DFT results

According to transition-state theory on rev-vdW-DF2//r2SCAN+rVV10, the reaction Mo(CO)6 → Mo(CO)5* + CO* at a full inhibitor layer of thiophene (bound by thiophene → C4H4S*; 2.7 per nm²), less one molecule per cell, on bare W(110) (1.48 nm² cell, gas at 10 Pa) (remark: not checked against measurements; an upper limit; other bonds change too; with estimated vibrations) has a log10 of the site-normalized net reaction rate in s⁻¹ at 150 °C, with competing channels neglected of 4.2, a log10 of the site-normalized net reaction rate in s⁻¹ at 250 °C, with competing channels neglected of 4.2 and a log10 of the site-normalized net reaction rate in s⁻¹ at 350 °C, with competing channels neglected of 4.1. At the transition-state theory on HSE06-D3(BJ)//r2SCAN+rVV10 level, the reaction SiH3Me → SiH2Me* + H* (opening one of the surface's Si-O bonds; SiH3Me = methylsilane) on dried amorphous SiO$_2$ surface exposing strained Si sites (free OH density 1.4 nm⁻²) (1.45 nm² surface unit cell, gas-phase pressure of 10 Pa) (remark: r2SCAN+rVV10 missed its lab check on sticking probabilities; one patch of a glass that a learned potential made; the product can fall back, so it assumes a further step that takes 1 s; the slab has a lower form) shows a log10 of the site-normalized net reaction rate in s⁻¹ at 150 °C, with competing channels neglected of 1.5, a log10 of the site-normalized net reaction rate in s⁻¹ at 250 °C, with competing channels neglected of 1.2, a log10 of the site-normalized net reaction rate in s⁻¹ at 350 °C, with competing channels neglected of 0.9 and a log10 of the site-normalized net reaction rate in s⁻¹ at 450 °C, with competing channels neglected of -0.4.